VMo2S4 (C2/m)
functional: SCAN
density of electronic states g(E) within roughly 0.2 eV on either side of the Fermi level: 0.324 states/eV per atom
spin polarization ratio near the Fermi energy: 23.72 %
max. atomic spin moment ms: 2.268 μ_B

pyrochlore Lu₂Os₂O₇
functional: PBEsol
remark: doubtful
589 nm reflectivity: 4.913 %
index of refraction at 589 nm: 1.569
absorption index k at 589 nm: 0.015
index of refraction at 193 nm: 2.990
absorption index k at 193 nm: 0.875

Sc₂VAsO₈ (#38), ε_biax = +2.25% in the (001) plane
functional: HSE06
onset of the high-absorption region (α ≥ 10/μm): 5.476 eV
589 nm reflectivity: 9.533 %
index of refraction at 589 nm: 1.893
absorption index k at 589 nm: 0.000
index of refraction at 193 nm: 2.014
absorption index k at 193 nm: 0.580

HgGeSe (#11)
functional: MGGAC
589 nm reflectivity: 58.49 %
absorption index k at 589 nm: 3.660
index of refraction at 193 nm: 0.972
absorption index k at 193 nm: 1.744

PdC2O4 (P21/c), on the lattice of NiC2O4
functional: PBEsol
589 nm reflectivity: 11.23 %
index of refraction at 589 nm: 1.918
absorption index k at 589 nm: 0.357
index of refraction at 193 nm: 1.618
absorption index k at 193 nm: 1.033

VCoGe (#129)
functional: WC
atomic volume: 14.3 Å³ per atom

BaFeN3 (Pmc21)
functional: PET-OMat-S (machine-learned potential)
atomic volume: 17.9 Å³ per atom

SrLa3Mg4 (P4/mmm)
functional: PBEsol
bulk elastic modulus: 32 GPa

VMo₂Se₂Te₄ (#156)
functional: PBEsol+SOC
max. atomic spin moment ms: 1.029 μ_B
maximum magnitude of the site-projected orbital moment: 0.001 μ_B

TaPtCoZn (#216)
functional: PET-OMat-S (machine-learned potential)
remark: not the ground state
formation energy: -0.36 eV atom⁻¹

Hf₂FeGe (#63)
functional: MACE-MPA-0 (machine-learned potential)
Hill shear modulus: 64.61 GPa
polycrystalline Young's modulus (Hill): 166.0 GPa
VRH Poisson's ratio: 0.285
vL (polycrystal): 4.227 km/s
isotropic aggregate VS: 2.319 km/s
Debye temperature ΘD from the average sound velocity: 300.7 K

Zr₄NbCN₄ (#160), ε_biax = +3.6% in the (0001) plane
functional: r²SCAN
remark: doubtful: the k-mesh, or the interpolation on it, may be too coarse
density of electronic states g(E) within roughly 0.2 eV on either side of the Fermi level: 0.341 states/eV per atom

ZrSnSe2Te2 (P-3m1), +1.5% biaxial strain in the (0001) plane
functional: r2SCAN+D3(BJ)
density of electronic states g(E) within roughly 0.2 eV on either side of the Fermi level: 0.215 states/eV per atom
ΔE vs. the undeformed cell: 4.114 meV atom⁻¹
avg. in-plane stress (+ = tension): 1.504 GPa

L12 Fe₃Ga, uniaxial strain ε = -1.5% along [111]
functional: PET-OMat-S (machine-learned potential)
ΔE vs. the undeformed cell: 2.286 meV atom⁻¹
uniaxial stress (+ tensile, − compressive): -4.102 GPa

Mg2Sc6O (Fm-3m), -3% biaxial strain in the (110) plane
functional: r²SCAN
density of electronic states g(E) within roughly 0.2 eV on either side of the Fermi level: 0.921 states/eV per atom
ΔE vs. the undeformed cell: 18.48 meV atom⁻¹
avg. in-plane stress (+ = tension): -4.948 GPa

Mg4S2I3Br (Cm), on the lattice of Mg4Se2I3Br
functional: PET-OMat-S+D3(BJ) (machine-learned potential)
bulk elastic modulus: 15 GPa